First-principles data

With GGA-PBEsol, we obtain for AlPtNiMn [F-43m] a lowest optical phonon at the zone centre (negative if imaginary) of 123.5 cm⁻¹.